* orthorhombic gadolinium fluoride, (010) facet, d_slab = 7.0 Å: DFT (PBEsol) valence band maximum below the vacuum level 8.77 eV